Computed values

Compound & Symmetry & System & Theory & Remark & Result \\
\hline
gaseous GaMe2(OMe)⁺ & - & doublet, cation of: methoxodimethylgallium & ωB97X-D3(BJ) & - & gallium–carbon distance (centre to ligand) 1.923 angstrom; gallium–oxygen distance 2.044 angstrom; C–Ga–C angle 156 °; ∠C–Ga–O 102 ° \\
monoclinic HfO₂ & - & Mo interstitial & DD-RSH-CAM & a lower state may be missing; less sure for a partly filled d or f shell; an unsure finite-size correction; the carriers may be the host's own; a charge may not be stable; this method missed its lab check & (5+/6+) charge transition level above the VBM 0.73 eV; (5+/6+) charge transition level below the CBM 6.05 eV \\
rutile TiO₂ & P4₂/mnm & H interstitial, charge 0, spin 1/2, about C1 symmetry, nucleus: Ti with 6 O at 1.88 to 2.02 Å, 2.83 Å from the atom with the most spin & DD-PBE0 on HSE06 geometries & hardly checked against measurements for such a metal; the orbital term is left out, and may be large & titanium-47 axial hyperfine parameter b, defined by A∥ = a + 2b -2.28 MHz \\
B-Nb₂O₅ & - & As substituting for O, on the 8f site with 2 Nb neighbours at a mean 1.94 Å & r2SCAN with HSE06 band edges & the host's gap is unsure; this method missed its lab check & (−/3+) charge transition level above the VBM 3.52 eV; (−/3+) charge transition level below the CBM 0.54 eV \\
amorphous InGaZnO4 (cooled at 3 K/ps) & - & Zn atom (bonded to 4 O; to 5 O without the defect; 3.12 Å from the defect) at interstitial H (charge -1; as a hydroxyl; nearest metals Ga at 2.6 Å, Ga at 2.6 Å, Zn at 3.1 Å, Zn at 3.1 Å and Zn at 3.2 Å) & LAK on r2SCAN geometries & such values missed their lab check; a learned potential made the glass; metals trap two of the electrons, and in HSE06 such forms are almost never as stable as charge +1; includes a lasting rearrangement of the glass; the sign means little, as η is near 1 & ⁶⁷Zn C_Q -29.3 MHz \\
H-covered Ge(001)-2×1 & - & reaction Ge2H6(g) + H* → GeH3* + GeH4(g) (exchange with a surface group; the molecule's Ge atom gives one of its own H atoms to the leaving group, and takes the surface's) at a surface Ge atom, 2.56 nm² cell & ωB97M-V//r2SCAN+rVV10 with a CCSD(T) cluster correction & not checked against measurements & adsorption energy before reaction (negative if bound) -0.51 eV; reaction energy ΔE, separated reactants → separated products -0.33 eV; E(adsorbed products) − E(separated reactants), before desorption -0.62 eV; product desorption energy 0.30 eV \\
adlayer of NH₂ on the Al termination of Al₃Ti(110) & - & 1.4 nm² cell & rev-vdW-DF2 & the surface itself rearranges; may be far too high, as forms that rebuild the surface were set aside & work function at a coverage of 12.9 per nm² 2.58 eV; mean Bader charge per adsorbate at 12.9 per nm² -0.89 e; work function at a coverage of 15.0 per nm² 2.23 eV; mean Bader charge per adsorbate at 15.0 per nm² -0.87 e \\
zinc-blende-type Zn₀.₆₇Mg₀.₃₃O alloyed with Be at a cation fraction of 8.33% & - & stress-free, one quasi-random Zn28Mg16Be4O48 cell & r2SCAN & the same calculation in HSE06 missed its lab check & calculated energy band gap (counting any defect levels) 2.2 eV \\